Computed values

- Mg₂Cd₃Te₅ (space group R3m, rhombohedral): DFT-r2SCAN V/N 34.7 Å³/atom
- L21 TaCo₂Al, (001) in-plane biaxial strain of -2.25%, no out-of-plane cell relaxation: SevenNet-0 (machine-learned potential) strain energy 15.70 meV per atom, half-trace of the in-plane stress tensor (compression negative) -9.049 GPa